{"formula": "HfTiS₂", "sg": "#44", "xc": "RPA@r²SCAN", "energy of mixing from TiS and HfS in the P-6m2 structure [meV/atom]": 10.73}